amorphous InGaZnO4 of low density (5.24 g/cm³), O atom (bonded to 1 Ga and 2 Zn; 2.80 Å from the defect) at an O vacancy holding one H (charge +1; as H on metal; the missing O was bonded to 2 Ga and 1 Zn; nearest metals Ga at 1.9 Å, Zn at 2.7 Å, Ga at 3.1 Å, Zn at 3.2 Å and Ga at 3.3 Å) by r²SCAN (remark: not checked against measurements; a learned potential made the glass; without the cell's charged background, about 0.2 eV higher per unit of positive charge; with the core hole its sign may differ) -> initial-state ΔBE(O 1s) vs. the O mean in the defect-free film -0.05 eV, O 1s binding energy shift in the initial-state approximation, relative to the same atom without the defect 0.11 eV